First-principles data

formula; system; theory; remark; C_Q (e²qQ/h) of ¹⁷O [MHz]
amorphous InGaZnO4; "O atom (bonded to 1 In, 1 Ga and 1 Zn; 2.71 Å from the defect) at an O vacancy holding two H (charge 0; as two H on metals; the missing O was bonded to 1 In, 1 Ga and 1 Zn; nearest metals Ga at 1.9 Å, Zn at 2.3 Å, In at 2.5 Å, Ga at 2.8 Å and Ga at 3.1 Å)"; HSE06 on r2SCAN geometries; "such values missed their lab check; a learned potential made the glass; includes a lasting rearrangement of the glass"; 6.12